We ran GW (G₀W₀@PBE) on zincblende GaP (space group F-43m, no. 216) and found that its theoretical smallest direct gap is 2.680 eV. In experiments on GaP (F-43m), the smallest direct gap is 2.77 eV (E0 transition).